DFT results

compound, case, functional, remark, "binding energy of F relative to a free F atom (positive if bound), charge state +2 before and after binding [eV]", "energy required to remove the F atom to a free atom, with the Fermi level at the VBM of amorphous ZrO2 [eV]", "binding energy Eb referenced to an isolated F atom, positive for a bound state, for the Fermi level at the middle of the amorphous ZrO2 band gap [eV]"
O vacancy with added F near the amorphous ZrO2/amorphous Al2O3 interface, distance from interface 1 into the amorphous Al2O3: 0.1 Å, DFT (r2SCAN), one site in one model; includes a wider rearrangement of the stack; a lower structure may be missing; not checked against measurements, 3.32, 3.42, 5.42